Computed values

* F₂K₂O₂Ti (No. 42): r2SCAN+rVV10 heat of formation -3.14 eV atom⁻¹
* CuISe₂Si (No. 31): r2SCAN+D4 ρ 4.89 g/cc
* KHgAs (Cmcm): r2SCAN+rVV10 ρ 5.58 g/cc, E_hull (compound itself excluded from the hull) 62 meV/atom, E_coh per atom 1.96 eV atom⁻¹
* Na₃NbO₄ (sodium niobium oxide) (No. 12): r²SCAN ρ 3.87 g/cc, E_hull (compound itself excluded from the hull) -106 meV/atom, E_coh per atom 5.07 eV atom⁻¹ [expt.: density 3.84 g/cm³ (form A, monoclinic, X-ray density, Z = 8, X-ray powder diffraction)]